* hydroxylated α-Al2O3(0001), with 15.3 bridging OH per nm², reaction O-H* + Nb(OEt)5 → O-Nb(OEt)4* + EtOH (first ligand exchange), 1.37 nm² cell: transition-state theory on r²SCAN+rVV10 (remark: this method missed its lab check on barriers; the products lie above the transition state) log10 of the first-order rate constant in s⁻¹ for barrier crossing from the adsorbed state at 100 °C 6.7, log10 of the first-order rate constant in s⁻¹ for barrier crossing from the adsorbed state at 200 °C 8.0, log10 of the first-order rate constant in s⁻¹ for barrier crossing from the adsorbed state at 300 °C 8.8, log10 of the first-order rate constant in s⁻¹ for barrier crossing from the adsorbed state at 400 °C 9.4
* intermediate in the aqueous cleavage of the Ge-O bond of Ge(GeH3)(OH)2-OGeH3 (a cluster model of germanium's native oxide) by HF2⁻, 3 further explicit waters, etchant at 1 mol/L, associative path; at this point: adduct: ωB97M-V/SMD//B3LYP-D4 Wiberg index of the scissile Ge–O bond to the leaving group 0.48, partial charge on the central Ge from IAO population analysis 1.36 e, charge of the departing O atom in the intrinsic atomic orbital basis -0.86 e, Wiberg bond index of the newly formed Ge–F bond 0.42
* bare GaAs(110) slab, etch step *GaCl2 + HCl(g) → *GaCl2-Cl + H (on 1 As), where Cl is shared with Ga (HCl splitting its H-Cl bond; once the site has reacted with 2 HCl), cell area 1.35 nm²: HSE06-D3(BJ)//r²SCAN+rVV10 (remark: not checked against measurements; the molecule first splits at other atoms) ΔE‡ from an intermediate 1.12 eV, ΔETS vs. isolated reactants -0.08 eV, back-reaction barrier from an intermediate 1.55 eV
* subsurface interstitial B under the stepped Rh(211) surface, 1.4 B atoms/nm², most stable site up to 2.15 Å deep: BEEF-vdW on rescaled rev-vdW-DF2 geometries (remark: the same calculation in rev-vdW-DF2 missed its lab check on pure metals) energy of absorption per B atom from BH3 gas with release of 3/2 H2 gas (negative if exothermic) -1.47 eV, relative energy vs. surface B 0.38 eV
* β-Si3N4(0001) functionalized with NH2 at 6.0/nm² and NH at 6.0/nm², band of the rock of NH2 bonded to Si (one mode per cell) at the reacting site after the step N-H* + SiH3(NiPr2) → N-SiH3* + HNiPr2, 1.5 nm² surface cell: PBEsol (remark: not checked against measurements; the product may have lower forms) IR intensity per cell with the field normal to the surface 0.0 km/mol
* hexagonal La2O3, Ge(La), charge -2, spin 1/2, about C1 symmetry, nucleus: La with 7 O at 2.34 to 2.81 Å, 3.89 Å from the atom with the most spin: DD-PBE0 on HSE06 geometries (remark: this charge is never the stable one; the isotropic part lacks core polarization) ¹³⁹La Fermi contact hyperfine coupling 15.1 MHz, ¹³⁹La dipolar hyperfine term A_dip (A∥ = A_iso + 2A_dip) 1.80 MHz
* m-HfO2, (Li(i)–Sn(Hf)) defect complex, spin magnetic moments of 0 and 1 μB in charge states +1 and 0, respectively: DD-r²SCAN + one-dimensional multiphonon theory with HSE06 coupling (remark: one charge is never the lowest (negative U); from an extrapolated curve; near or past the s-wave limit, so it only shows fast capture; such values missed their lab check badly, and real capture can be far faster) direct MPE electron capture cross section at 300 K (initial charge +1) 7.7e-13 cm²
* In2O3 (amorphous), O atom (bonded to 4 In; 2.74 Å from the defect) at an O vacancy with one H 3.8 Å away (charge -1; as H on metal; the missing O was bonded to 3 In; the metals nearest to the vacant site are In at 1.8 Å, In at 1.9 Å, In at 2.2 Å, In at 3.5 Å and In at 3.5 Å): HSE06 on r²SCAN geometries (remark: such values missed their lab check; a learned potential made the glass; it may ionize in a larger cell; metals trap two of the electrons, and in HSE06 such forms are almost never as stable as charge +1) ¹⁷O C_Q -2.86 MHz